Computed values

Calculations on MnP-type platinum monogermanide (r2SCAN structure, axes b < a < c) with r2SCAN+SOC yield a ballistic conductance per area (across the (001) plane) of 0.376 ×10¹⁵ S/m², a ballistic conductance per area (across the (100) plane) of 0.372 ×10¹⁵ S/m², a ballistic conductance per area (across the (010) plane) of 0.391 ×10¹⁵ S/m², a ballistic conductance per area (across the (110) plane) of 0.398 ×10¹⁵ S/m², a ballistic conductance per area (across the (101) plane) of 0.395 ×10¹⁵ S/m² and a ballistic conductance per area (across the (011) plane) of 0.396 ×10¹⁵ S/m².
Calculations on the O-vacancy pair (O_i–Va_Si) in 4H-silicon carbide (P63mc) (4H polytype, charge +1, spin 1/2, on the hexagonal site of Si, about Cs symmetry, nucleus: C with 4 Si at 1.88 to 1.89 Å, 2.88 Å from the atom with the most spin, mean of 2 alike) with DD-PBE0 on HSE06 geometries (remark: a lower, rearranged state exists) yield an isotropic ¹³C hyperfine coupling a of 18.6 MHz, an axial ¹³C hyperfine coupling b (A∥ = a + 2b) of 4.27 MHz and a net spin on the atom (in its Voronoi cell) of 0.040 electrons.
With RPBE//rev-vdW-DF2, we obtain for Al(N(CH3)2)Cl2 adsorbate on Al3Sc(111) with mixed Al/Sc termination (remark: the same calculation in rev-vdW-DF2 missed its lab check on binding energies) a harmonic free energy of adsorption at 10 Pa (200 °C) of 0.60 eV, a harmonic free energy of adsorption at 10 Pa (300 °C) of 0.88 eV and a harmonic free energy of adsorption at 10 Pa (400 °C) of 1.17 eV.
Calculations on the loss of one O atom from adsorbed HCO to the Ru(10-15) surface, leaving CH* and O* with optB88-vdW//rev-vdW-DF2 (remark: the same calculation in rev-vdW-DF2 missed its lab check) yield an activation barrier from the adsorbed reactant of 0.46 eV.
Calculations on an In atom (bonded to 5 O and 1 H; to 5 O without the defect; 1.95 Å from the defect) at interstitial H (charge -1; as H on metal; nearest metals Zn at 1.7 Å, In at 2.0 Å, Ga at 2.5 Å, Zn at 3.0 Å and In at 3.1 Å) in amorphous InGaZnO_x (In/Ga/Zn molar ratio 4/2/3) with LAK on r2SCAN geometries (remark: such values missed their lab check, which had only other elements; a learned potential made the glass; usually not the lowest form at this charge; includes a lasting rearrangement of the glass) yield a quadrupole coupling C_Q of ¹¹⁵In of 277 MHz.
Calculations on gaseous ZnH(iPr) (name: hydrido(isopropyl)zinc) with ωB97M-V//ωB97X-D3(BJ) (remark: not checked against measurements) yield a vertical ionization energy of 8.98 eV and an adiabatic ionization energy of 8.30 eV.
With CCSD(T) with measured sublimation enthalpies and rev-vdW-DF2's formation energy of the solid, we obtain for the reaction Ni(tmeda)Cl2(g) + Si2H6(g) → NiSi(s) + tmeda(g) + SiCl2(g) + 3 H2(g) (tmeda: tetramethylethylenediamine) a reaction enthalpy at 298 K of 0.00 eV.
Calculations on the reaction MoCp2H2 → MoH2(C5H5)* + C5H5* (MoCp2H2 = bis(cyclopentadienyl)dihydridomolybdenum) on clean C54-TiSi2(001) surface (1.57 nm² cell, gas at 10 Pa) with transition-state theory on r2SCAN+rVV10 (remark: this method missed its lab check on sticking probabilities; a higher saddle may lie on the way; other bonds change too; the adsorbed molecule has a nearly broken bond; the slab has a lower form; with estimated vibrations) yield a log10 of the net rate per site in s⁻¹, ignoring competing reactions (150 °C) of -0.5, a log10 of the net rate per site in s⁻¹, ignoring competing reactions (250 °C) of 2.2, a log10 of the net rate per site in s⁻¹, ignoring competing reactions (350 °C) of 3.8 and a log10 of the net rate per site in s⁻¹, ignoring competing reactions (450 °C) of 4.1.
Calculations on the Zn(CH2)(CH3) + H2 abstraction channel of the gas-phase H + Zn(CH3)2 reaction with ωB97M-V//ωB97X-D3(BJ) yield a Eckart tunneling factor at the highest transition state (100 °C) of 3.9, a Eckart tunneling factor at the highest transition state (200 °C) of 2.3, a Eckart tunneling factor at the highest transition state (300 °C) of 1.7 and a Eckart tunneling factor at the highest transition state (400 °C) of 1.5.
With r2SCAN+rVV10, we obtain for a surface Ir atom (bonded to 9 Ir, and to O of the adsorbate; 0.1 Å above the adsorbate-free surface's top heavy atom; one of 2 alike) beside the adsorbed product of the step MoO2Cl2 → MoO2Cl* + Cl* on bare Ir(111) slab (coverage 0.98 per nm²) (remark: the product may have lower forms) a shortest bond length Ir-Ir of 2.68 Å, a longest bond length Ir-Ir of 2.84 Å and a bond length Ir-O (to the adsorbate) of 2.10 Å.
With PBEsol on rescaled r2SCAN geometries, we obtain for one P atom captured by the Al monovacancy in tetragonal copper dialuminide (I4/mcm) (P next to 2 Cu and 4 Al, including the vacancy's formation, P taken from PH3 with release of H2, removed Al referred to the pure element) (remark: not checked against measurements) a solution energy (without zero-point energy) of 0.41 eV and a solution energy (with zero-point energy from r2SCAN) of 0.23 eV.
With HISS, we obtain for a Si dangling bond (backed by three N) with added H near the interface of SiO2 on Si3N4 (model 2) (5.4 Å into the amorphous Si3N4 from interface 1) (remark: one site in one model; the defect moves or rebonds away from this site; a lower structure may be missing; not checked against measurements) a binding energy (positive if bound) relative to a free H atom (Fermi level at mid-gap of amorphous Si3N4) of 2.95 eV and a binding energy (positive if bound) relative to a free H atom (Fermi level at the CBM of amorphous Si3N4) of 0.32 eV.
Calculations on an O vacancy near the interface of amorphous Al2O3 on amorphous In3GaZn2O8 (0.4 Å into the amorphous Al2O3 from interface 1, at a site bonded to 3 Al) with TASK (remark: one site in one model; one charge is only metastable; the same calculation in HSE06 missed its lab check) yield a transition level above valence band of amorphous In3GaZn2O8 (+1/0) of 2.08 eV.
With r2SCAN+rVV10//rev-vdW-DF2, we obtain for the (103) surface of tetragonal vanadium trialuminide (I4/mmm) (outer planes as cut: Al/Al/V/Al at depths of 0.0/0.6/1.1/1.7 Å, axes: 3.8 × 3.8 × 8.3 Å) (remark: not checked against measurements) a work function of 4.5 eV.
With r2SCAN+rVV10, we obtain for t-Hf0.5Zr0.5O2:Ca (P42/nmc) with 3.12% Ca on the cation sublattice and 1.56% charge-compensating V_O on the O sublattice (clamped to the polar phase's (001) plane at -1% biaxial strain, in its own lowest orientation, one quasi-random Zr16Hf15CaO63 cell) a mean Born effective charge of Ca of 2.54 e, a mean Born effective charge of Hf of 5.27 e, a mean Born effective charge of Zr of 5.40 e and a mean Born effective charge of O of -2.67 e.
Calculations on gallium-site technetium in GaP (spin state with total moment 1 μB for defect charge +1 and 0 μB for defect charge 0) with HISS (remark: this method missed its lab check) yield a transition level above valence band (+1/0) of 0.35 eV and a transition level below conduction band (+1/0) of 2.19 eV.
With HSE06-D3(BJ)//r2SCAN+rVV10, we obtain for the ligand transfer F* + Zn(C2H5)2 → C2H5* + ZnF(C2H5), which hands C2H5 to a top Zn atom (originally bonded to 4 F and 1 O) on fluorinated (10-10) facet of wurtzite-phase ZnO carrying 11.9 F per square nanometre (1.34 nm² cell) (remark: not checked against measurements; other bonds change too; the surface is metastable, as it has a lower form) a reaction energy (from the separated reactants to the separated products) of 0.29 eV, a reaction energy (from the separated reactants to the adsorbed products, before desorption) of -0.42 eV and a desorption energy of the gaseous product of 0.71 eV.
With hybrid DFT (HSE06), we obtain for the O-Mg pair (ON–MgSi) in beta-silicon nitride (P63/m) (charge 0, spin 1/2, on the N site with 3 Si at a mean 1.74 Å, about C1 symmetry, nucleus: O with 2 Si at 1.68 to 1.70 Å and 1 Mg at 1.96 Å, part of the defect, 3.2 Å from the atom with the most spin) an isotropic ¹⁷O hyperfine coupling a of 1.57 MHz, an axial ¹⁷O hyperfine coupling b (A∥ = a + 2b) of -0.23 MHz, a quadrupole coupling eQVzz/h of ¹⁷O of -5.32 MHz, a field-gradient asymmetry η of 0.51 and a net spin on the atom (in its Voronoi cell) of -0.001 electrons.
With PBE0-D3(BJ)/SMD//B3LYP-D4, we obtain for NH3-mediated Si–O bond scission in the SiO2 model cluster Si(OSiH3)(OH)2-OSiH3 in water (3 further explicit waters, etchant at 1 mol/L, associative path) (remark: this method missed its lab check; the change with temperature is unreliable) a log10 of the Eyring rate per bond in s⁻¹ (80 °C, 1 mol/L of etchant) of -7.1.
With LC-ωPBE-D3(BJ)/SMD//B3LYP-D4, we obtain for the aqueous reaction H2O + H10OSi5 (SMILES O[SiH]1[SiH2][SiH2][SiH2][SiH2]1) → SiH(OH)2(SiH2SiH2SiH2SiH3) (undissociated molecules at 1 mol/L in pure water, no explicit solvent) (remark: checked against only a few measurements) a Gibbs energy of reaction at 25 °C of -79.1 kJ/mol.
With LAK on r2SCAN geometries, we obtain for a Ga atom (bonded to 4 O at 1.82 to 1.89 Å) in reduced-density amorphous InGaZnO4 (ρ = 5.24 g cm⁻³) (defect-free, quenched sample 1) (remark: such values missed their lab check; a learned potential made the glass) a quadrupole coupling C_Q of ⁷¹Ga of 16.3 MHz.
Calculations on the H-N pair (H_i–N_Ge) in germanium (at the measured lattice, charge 0, C3v symmetry, local vibrational mode: the highest of 4, mainly a stretch of N-H) with DFT (r2SCAN) (remark: rough, as the stretch pulls hard on its neighbours) yield a harmonic wavenumber of 2665 cm-1, a harmonic wavenumber (64-site cell, one k-point) of 2657 cm-1, a harmonic wavenumber (D in place of the defect's H) of 1950 cm-1 and a harmonic wavenumber (¹⁵N in place of ¹⁴N at the defect's N) of 2658 cm-1.
With DFT (r2SCAN), we obtain for substitutional N at the O site in a-InGaZnO with In:Ga:Zn = 2:1:1 (at an O site originally bonded to Ga at 1.83 Å, Ga at 1.88 Å, In at 2.12 Å) (remark: a learned potential made the glass; not checked against measurements, and a related check on crystals missed; one site in one model) a transition level above valence band (+1/-1) of 0.75 eV.
Calculations on F-43m GaAs with [N_As] = 1.4×10²¹ cm⁻³ (6.25% of As sites) (periodic array of neutral dopants, at the undoped r2SCAN lattice, no spin-orbit coupling) with HSE06 on r2SCAN geometries (remark: not checked against measurements) yield an energy of the conduction valley at L relative to the band edge (undoped host) of 0.414 eV.